{"formula": "surface reaction HCOOH_ads → HCOO_ads + H_ads on Rh(111) with 6.0 × 10¹⁴ cm⁻² of preadsorbed Cl", "case": "surface cell area 1.01 nm²", "xc": "r2SCAN+rVV10//rev-vdW-DF2", "remark": "the same calculation in rev-vdW-DF2 missed its lab check on clean surfaces' barriers; the slab's lower magnetic state isn't used", "energy barrier for the surface reaction from the adsorbed initial state [eV]": 0.59, "reverse reaction barrier with respect to separately adsorbed products [eV]": 0.87, "change in transition-state energy from the clean surface, with both energies relative to the gas [eV]": 0.20}
{"formula": "gas-phase dissociative ionization e⁻ + AsH2(SiMe3) → AsH(SiMe3)⁺ (rearranged) + H + 2 e⁻", "xc": "r2SCAN-D4//ωB97X-D3(BJ)", "remark": "not checked against measurements", "thermodynamic energy threshold E_thr at 0 K [eV]": 10.45}
{"formula": "gas-phase reaction CH2C(OH)CHCO → CH2C(O)CHCO + H", "xc": "ωB97M(2)//PBE0-D3(BJ)", "remark": "not checked against measurements", "ΔH_r(T = 298 K) [kJ mol⁻¹]": 339.6}
{"formula": "the gas-phase ion-pair formation e⁻ + RuCl → Ru⁺ + Cl⁻ + e⁻", "xc": "B2GP-PLYP-D3(BJ)//ωB97X-D3(BJ)", "remark": "not checked against measurements; an atom's spin-orbit lowering may be too small", "thermodynamic energy threshold E_thr at 0 K [eV]": 7.31}